First-principles data

With r²SCAN, we obtain for an O atom (bonded to 1 In, 1 Ga and 2 Zn; to 1 In, 1 Ga and 1 Zn without the defect; 3.09 Å from the defect) at interstitial H (charge -1; as a hydroxyl; nearest metals Ga at 2.4 Å, Zn at 2.8 Å, In at 2.9 Å, Ga at 3.0 Å and Ga at 3.2 Å) in underdense amorphous InGaZnO4 of density 5.24 g/cm³ (remark: such values missed their lab check; a learned potential made the glass; it may ionize in a larger cell; metals trap two of the electrons, and in HSE06 such forms are almost never as stable as charge +1; includes a lasting rearrangement of the glass) a ¹⁷O C_Q of -2.95 MHz and an asymmetry parameter of the nuclear quadrupole interaction of 0.20.
Calculations on the etch step (*O)Si(OH)3 + HCOOH(g) → *OH + Si(OCHO)(OH)3(g) (HCOOH breaking the last Si-O back bond; once the site has reacted with 1 H2O) on α-quartz SiO2(0001) with 9.7 geminal silanols per nm² (1.44 nm² cell) with rev-vdW-DF2//r2SCAN+rVV10 (remark: r2SCAN+rVV10 missed its lab check on barriers) yield an activation energy from the adsorbed state of 2.27 eV, a ΔETS (relative to the separated reactants) of 1.53 eV and a reverse barrier height referenced to the adsorbed products of 1.75 eV.
Calculations on W impurity at the bcc Mo Σ5 (210)[001] symmetric tilt GB (substitutional (Mo replaced), solute loading 1.13 atoms per nm²) with PBEsol + Landauer transport (remark: the same calculation in r2SCAN missed its lab check on pure metals' clean boundaries; the solute hardly binds there; the solute's site lies off the boundary plane; may not be converged) yield an additional specific resistance due to the solute of 0.004 fΩ m², an area-normalized resistance of 0.912 fΩ m², a mean electron reflection probability of 53.3 % and a specific Landauer conductance (per unit area) of 0.5846 ×10¹⁵ S/m².
With transition-state theory on r2SCAN+rVV10, we obtain for the reaction O-H* + MoO2Cl2 → O-MoO2Cl* + HCl at a full inhibitor layer of (dimethylamino)trimethylsilane (bound by SiMe3(NMe2) + H* → SiC3H9* + C2H7N; 2.5 per nm²), less one molecule per cell, on a-HfO2 with an OH site density of 6.7 sites/nm² (supercell area 1.19 nm², p_gas = 10 Pa) (remark: not checked against measurements; one patch of a glass that a learned potential made; with estimated vibrations) a log10 of the desorption rate constant of the gaseous product in s⁻¹ at 400 °C of 13.1 and a log10 of the reaction probability at 400 °C of -0.1.
With r2SCAN+rVV10//rev-vdW-DF2, we obtain for the reaction cyclo[C(CHCH3)CHCHCHCHCH]* → cyclo[C(CHCH2)CHCHCHCHCH]* + H* on Ru(0001) precovered with 2.0 CN per nm² (in-plane cell area 1.02 nm²) (remark: not checked against measurements) a ΔrE for separately adsorbed species of -0.42 eV.
Calculations on CaF2-type nickel disilicide with r²SCAN (remark: not checked against measurements) yield an areal ballistic conductance for transport normal to the (001) plane of 0.509 ×10¹⁵ S/m², an areal ballistic conductance for transport normal to the (110) plane of 0.540 ×10¹⁵ S/m², an areal ballistic conductance for transport normal to the (111) plane of 0.572 ×10¹⁵ S/m² and an average Sharvin conductance per unit area over all plane orientations of 0.544 ×10¹⁵ S/m².
Calculations on gaseous Ti(OH)3 (name: trihydroxotitanium) with PBE0-D3(BJ)//ωB97X-D3(BJ) (remark: not checked against measurements) yield an ionisation energy (vertical) of 7.67 eV, an adiabatic ionization energy (AIE) of 7.34 eV, an adiabatic electron affinity Eea of 0.06 eV and an E(neutral) − E(anion) at the anion's equilibrium geometry of 0.79 eV.
Calculations on the gas-phase reaction MoO2Br2 + Si(OH)(OSiH3)3 → MoO2(OH)Br + SiBr(OSiH3)3 (second reactant: a molecular model of a lone silanol; surface modeled: silica) with PW6B95-D3(BJ)//ωB97X-D3(BJ) (remark: not checked against measurements) yield a ΔH of reaction at 298 K of 47.8 kJ mol⁻¹.